DFT results

With detailed balance with unit sticking on rev-vdW-DF2, we obtain for SiH₂(CH₃)₂_ads on tungsten (110) (remark: this method missed its lab check on binding energies) a log10 of the rate constant for desorption in s⁻¹ at 200 °C of -7.5, a log10 of the rate constant for desorption in s⁻¹ at 300 °C of -3.3 and a log10 of the rate constant for desorption in s⁻¹ at 400 °C of -0.3.